PET-OMat-S (machine-learned potential) run on Mn₅Fe (Cm) (remark: without LO-TO splitting) finished: highest-frequency Γ mode without LO–TO splitting = 275 cm-1
BLYP run on Sc₆In₂ON (P4/mmm) (remark: without LO-TO splitting) finished: highest-frequency Γ mode without LO–TO splitting = 452 cm-1
PET-OMat-S (machine-learned potential) run on CoCu₇ (Fm3̄m) (remark: not the ground state; without LO-TO splitting) finished: highest-frequency Γ mode without LO–TO splitting = 260 cm-1
r2SCAN meta-GGA run on CdMgSeTe (R3m) (remark: without LO-TO splitting) finished: highest-frequency Γ mode without LO–TO splitting = 241 cm-1